MACE-MPA-0 (machine-learned potential) gives Al₃AsBP₃ (space group Pmm2, No. 25) (under biaxial strain of +1.5% in the (001) plane) an energy relative to the unstrained structure of 2.980 meV/atom and an average in-plane stress (σ_xx + σ_yy)/2 (tensile > 0) of 1.667 GPa.